First-principles data

| Formula | Space group | Theory | Remark | Magnetic moment [μ_B/atom] |
|---|---|---|---|---|
| Ti3Ta2C4 | No. 12 | DFT-r2SCAN | - | 0.00 |
| La3Si2O | C2/c | DFT-r2SCAN | - | 0.00 |
| La8Cu7AsO24 | No. 221 | r2SCAN+U | - | 0.00 |
| CsDyZnO3 | Cmcm | DFT-HSE06 | 4f moments left out | 0.00 |
| ScAsTe | No. 129 | optB86b-vdW | - | 0.00 |
| Ga4Al2O9 | C2/m | DFT-r2SCAN | - | 0.00 |
| Cu4ZnP10 | R3m | DFT-r2SCAN | - | 0.00 |
| NaSnSbTe3 | No. 12 | r2SCAN+rVV10 | - | 0.00 |